[PET-OMAD-S+D3(BJ) (machine-learned potential)] YScSi2O7 in C2, No. 5, (010) in-plane biaxial strain of +3%: energy relative to the unstrained cell = 17.38 meV/atom, mean in-plane stress, positive in tension = 7.739 GPa
[SevenNet-l3i5+D3(BJ) (machine-learned potential)] InAlPSb in Pmm2, No. 25, (010) in-plane biaxial strain of +1.5%: energy relative to the unstrained cell = 4.318 meV/atom, mean in-plane stress, positive in tension = 1.695 GPa
[DFT-PBEsol] alpha-CsSnI3 in Pm-3m, No. 221, +1.6% axial strain along [001] at fixed cross-section: energy relative to the unstrained cell = 1.493 meV/atom, uniaxial stress, positive in tension = 0.657 GPa
[PET-MAD-S 1.6+D3(BJ) (machine-learned potential)] Ba3Y2S6 in I4/mmm, No. 139, shear strain of +1.12% between the [100] and [001] directions: energy relative to the unstrained cell = 0.158 meV/atom, shear stress = 0.146 GPa